{"formula": "*CH3 decomposition to *CH2 + *H over Ru(0001) already covered by 6.9 CH3/nm²", "case": "cell cross-section 1.02 nm^2", "xc": "r2SCAN+rVV10//rev-vdW-DF2", "remark": "not checked against measurements", "reaction energy at infinite separation of the adsorbed species [eV]": 0.12}
{"formula": "the reaction MoI2* + H* → MoI* + HI* on Mo(110)", "xc": "RPBE//rev-vdW-DF2", "remark": "this method puts whole depositions too far uphill; a bond is so stretched that an adsorbate may be little more than its pieces", "reaction energy at infinite separation of the adsorbed species [eV]": 2.27}